Task: estimate the r2SCAN+U result for a disordered solid solution of Mg₀.₀₈₃Ni₀.₉₁₇Ta₂O₆ (space group P4₂/mnm, #136).
Answer: formation energy from the elements -2.83 eV/atom

Task: estimate the r2SCAN result for a disordered solid solution of Mg₀.₂₅Sc₀.₇₅Ni₂Sn (space group Fm3̄m, #225).
Answer: formation energy from the elements -0.45 eV/atom

Task: estimate the r2SCAN result for Ruddlesden-Popper Ba2SnO4 (space group I4/mmm).
Answer: formation energy from the elements -2.61 eV/atom

Q: What does r2SCAN+rVV10 give for Bi4Se2S (space group R-3m)?
A: The formation energy from the elements is -0.31 eV/atom.

Q: What does r2SCAN give for a disordered solid solution of Ti₀.₂₆₇Sc₀.₇₃₃N (space group Fm3̄m, #225) (remark: Its Ti was calculated without spin, though such an ion may have a moment. In our three tests the state with spin was the lower, so these values may be a wrong state's)?
A: The formation energy from the elements is -2.11 eV/atom.

Q: What does r2SCAN give for a disordered solid solution of Ga₀.₅Al₀.₅N (space group P6₃mc, #186)?
A: The formation energy from the elements is -1.14 eV/atom.

Task: estimate the r2SCAN+U result for GdVO3 (space group Pnma).
Answer: formation energy from the elements -3.23 eV/atom

Task: estimate the r2SCAN result for a disordered solid solution of PdSb₀.₇₅Te₀.₂₅ (space group P6₃/mmc, #194).
Answer: formation energy from the elements -0.41 eV/atom

Q: What does r2SCAN give for a disordered solid solution of Y₀.₅₃₃Al₃.₄₆₇C₃ (space group R3̄m, #166) (remark: The cell didn't keep the structure that is given, since its atoms moved up to 1.5 Å from their sites, so its values are those of a distorted form)?
A: The formation energy from the elements is -0.15 eV/atom.

Task: estimate the r2SCAN+rVV10 result for AuYSrSe₃ (space group Pnma, #62).
Answer: formation energy from the elements -1.69 eV/atom

Q: What does r2SCAN+rVV10 give for AlAu₂Ba₆ (space group Fmmm, #69)?
A: The formation energy from the elements is -0.39 eV/atom.

Q: What does r2SCAN+U give for CrMn₂O₅ (space group P2/c, #13)?
A: The formation energy from the elements is -2.03 eV/atom.

Task: estimate the r2SCAN result for a disordered solid solution of Ca₀.₇₅Ba₀.₂₅Al₄ (space group I4/mmm, #139).
Answer: formation energy from the elements -0.23 eV/atom

Q: What does r2SCAN give for a disordered solid solution of Zn₀.₁Mg₀.₉WO₄ (space group P2/c, #13)?
A: The formation energy from the elements is -2.60 eV/atom.

Task: estimate the r2SCAN result for FeHfP (space group Pnma, #62).
Answer: formation energy from the elements -0.96 eV/atom

Q: What does r2SCAN+rVV10 give for CaSr₂N (space group Immm, #71)?
A: The formation energy from the elements is -0.53 eV/atom.

Task: estimate the r2SCAN result for a random alloy of MnIr0.25Ga0.75 (space group P4/mmm).
Answer: formation energy from the elements -0.29 eV/atom

Task: estimate the r2SCAN+rVV10 result for a disordered solid solution of Sn₀.₁₂₇Pb₀.₈₇₃S (space group Fm3̄m, #225).
Answer: formation energy from the elements -0.64 eV/atom

Q: What does r2SCAN+rVV10 give for a disordered solid solution of GeTe₀.₁₂₅Se₀.₈₇₅ (space group Pnma, #62)?
A: The formation energy from the elements is -0.18 eV/atom.

Q: What does r2SCAN give for WN (space group Cm, #8)?
A: The formation energy from the elements is -0.45 eV/atom.
As measured, WN (phase not stated) has a formation enthalpy of -24 kJ/mol.

Q: What does r2SCAN give for a random alloy of Au0.25Fe0.75 (space group Im-3m)?
A: The formation energy from the elements is 0.09 eV/atom.

Q: What does r2SCAN give for a disordered solid solution of LuGdO₃ (space group Ia3̄, #206)?
A: The formation energy from the elements is -3.78 eV/atom.

Q: What does r2SCAN give for a disordered solid solution of Ti₃Al₀.₂₅Ga₀.₇₅ (space group P6₃/mmc, #194)?
A: The formation energy from the elements is -0.33 eV/atom.

Task: estimate the r2SCAN+rVV10 result for AlBa₂ (space group C2/m, #12).
Answer: formation energy from the elements -0.14 eV/atom